{"compound": "PbBi2RuO6", "space_group": "Pmm2", "method": "r2SCAN meta-GGA", "ρ [g/cm3]": 8.306, "avg. NN distance rNN [Å]": 2.064, "a [Å]": 3.980, "cell length b [Å]": 7.343, "c-axis length [Å]": 5.625, "d_avg (Ru site to first-shell neighbours) [Å]": 1.793}
{"compound": "CdHgZn2Se4", "space_group": "P3m1", "method": "Stillinger-Weber (force field)", "lowest zone-centre optic mode frequency (negative when imaginary) [cm⁻¹]": 41.19}
{"compound": "tantalum diselenide", "system": "2D sheet", "method": "DFT (PBEsol)", "electron work function [eV]": 4.69}
{"compound": "Mg2ZnO3", "space_group": "Immm", "method": "DFT (PBEsol)", "electron effective mass [mₑ]": 0.29}
{"compound": "Mg2PrNiAu", "space_group": "P4/nmm", "method": "DFT (PBE)", "mean atomic volume [Å³/atom]": 21.3}
{"compound": "Mn3Fe3Ge2", "space_group": "R-3m", "method": "r2SCAN+rVV10", "remark": "doubtful: it includes the strain energy of another functional's geometry", "ΔEf [eV/atom]": 0.00}
{"compound": "BiScN2", "space_group": "C2/m", "method": "DFT (PBEsol)", "electron effective mass [mₑ]": 0.42}
{"compound": "ordered In0.6Ga0.4N", "space_group": "R-3m", "method": "DFT (PBE)", "calculated minimum direct band gap [eV]": 0.328}